{"formula": "Br₂Cl₄Cs₂Zr", "sg": "C2/m", "xc": "r²SCAN", "formation energy [eV/atom]": -2.23}
{"formula": "epsilon-Al₈Fe₅", "xc": "r²SCAN", "formation energy [eV/atom]": -0.20}